DFT results

| crystal | symmetry | system | theory | remark | result | observed |
|---|---|---|---|---|---|---|
| tetragonal Sc2AlN3 | I4/mmm, no. 139 | +2% axial strain in the [110] direction | SevenNet-0+D3(BJ) (machine-learned potential) | - | strain energy 4.427 meV/atom; stress along the uniaxial loading direction (positive for tension) 6.664 GPa | - |
| α-Ge | - | - | r²SCAN | - | bulk modulus B 71 GPa | bulk modulus 75 GPa (diamond, 300 K) |
| trigonal LaLuAl2O6 | P-3m1, no. 164 | (11-20) biaxial strain, ε∥ = +2.25%, ε⊥ = 0 | HSE06@PBE | - | computed VBM–CBM gap 4.87 eV | - |
| cubic perovskite PbSnO3 | Pm-3m | - | GGA-PBE | without LO-TO splitting | maximum zone-center phonon frequency (no LO-TO splitting) 607 1/cm | - |
| orthorhombic GeSi2O6 | C222, no. 21 | - | GGA-PBE | - | computed direct gap Eg,dir 4.548 eV | - |
| cubic HfTa2 | Fd-3m, no. 227 | - | PET-MAD-S 1.6 (machine-learned potential) | - | average volume per atom 20.3 Å^3/atom | - |
| jacutingaite (Pt2HgSe3) | - | - | SCAN | - | density of states within about 0.4 eV of the Fermi energy 0.179 states/eV per atom | - |
| CdSn3O4 | - | sheet | PW91 | doubtful | valence band maximum below the vacuum level 4.54 eV | - |
| hexagonal MoIr | P-6m2, no. 187 | - | rSCAN | - | formation enthalpy -0.21 eV/atom | - |
| hexagonal TaN | P63/mmc, no. 194 | under biaxial strain of -0.5% in the (11-20) plane | LDA | - | density of states within about 0.2 eV of the Fermi energy 0.171 states/eV per atom; average vF 4.197 10⁵ m/s | - |
| orthorhombic GeSnO4 | Cmmm, no. 65 | -1.5% axial strain in the [010] direction | GGA-PBEsol | - | average volume per atom 10.7 Å^3/atom | - |
| As | - | sheet | GGA-PBEsol | - | computed VBM–CBM gap 0.27 eV | - |